Simulation summary

r2SCAN meta-GGA run on substitutional B on the C site near the SiO2/4H-SiC(11-20) interface, 2.2 Å into the 4H-SiC from interface 1 (remark: one site in one model; shallow levels aren't counted; includes a wider rearrangement of the stack) finished: equilibrium charge state for E_F = E_VBM of 4H-SiC = 1 e, thermodynamically stable charge state with the Fermi level at the 4H-SiC CBM = -1 e